Computed values

At the ωB97M-V/SMD//B3LYP-D4 with no outer waters level, the [Al(C₂H₇O₇P₂)(H₂O)₄]²⁺ complex in water (octahedral, singlet, ligand bound by 2 phosphoryl O, protonated at alcohol O and phosphoryl O ×3; ligand, in any protonation state: 1-hydroxyethane-1,1-diphosphonate) shows a lowest Wiberg bond order from Al to the ligand's phosphoryl O of 0.42, a highest Wiberg bond order from Al to the ligand's phosphoryl O of 0.46 and a Wiberg bond order from Al to water of 0.36.